DFT results

| Crystal | Space group | Case | expt. | Theory | Remark | Result |
|---|---|---|---|---|---|---|
| triclinic V4LiO10 | No. 1 | - | - | r2SCAN+U | - | computed least direct gap 0.92 eV |
| trigonal InSe | No. 164 | - | InSe (phase not stated): density = 5.55 g/cm³ | r2SCAN+rVV10 | - | density 5.46 g/cm³; energy above competing phases -37 meV/atom; cohesive energy 3.31 eV/atom |
| rhombohedral ScAsO3 (10-11) | No. 160 | - | - | DFT (r2SCAN) | may be polar | surface energy 1.73 J/m2 |
| rhombohedral Al2V5C3 | No. 166 | Zn interstitial (Zn(i)) | - | DFT (r2SCAN) | - | binding energy of one added Zn atom -2.99 eV; voltage for one added Zn atom -1.49 V; volume that one added Zn atom takes up 12.9 Å³; change of the cell's net moment with one Zn atom added 0.00 μB |
| rhombohedral Nb3N2 (11-26) | No. 167 | - | - | DFT (r2SCAN) | - | surface energy 2.51 J/m2 |
| orthorhombic CdPt5 | No. 65 | - | - | r2SCAN+rVV10 | - | net magnetic moment 0.00 μB/atom |
| cubic Re2NaO6 | No. 225 | - | - | DFT (PBEsol) | - | formation energy -1.78 eV/atom |
| rhombohedral HfThN2 (10-14) | No. 166 | slab: large | - | the study of adsorption in HSE06+D4 (starting from r2SCAN's structures) | - | adsorption energy of O by HSE06+D4 -1.995 eV |
| tetragonal Bi2Sr4O | No. 139 | - | - | r2SCAN+rVV10 | - | formation energy -1.74 eV/atom |
| ZnHfCl6 | P-31c | - | - | r2SCAN+rVV10 | - | net magnetic moment 0.00 μB/atom |
| orthorhombic AlBa2Ge2 (130) | No. 72 | - | - | DFT (r2SCAN) | - | work function 2.30 eV |
| orthorhombic VAs (021) | No. 63 | - | - | DFT (r2SCAN) | - | work function 4.84 eV |
| orthorhombic IrTiGe | No. 46 | - | - | DFT (PBEsol) | - | volume 14.8 Å³/atom |
| orthorhombic In5Y3 (001) | No. 63 | - | - | DFT (r2SCAN) | - | surface energy 1.03 J/m2 |
| tetragonal CdPd4Si2 | No. 136 | - | - | DFT (r2SCAN) | - | volume 15.5 Å³/atom |
| cubic Tc2WSi (211) | No. 225 | - | - | DFT (r2SCAN) | - | surface energy 2.96 J/m2 |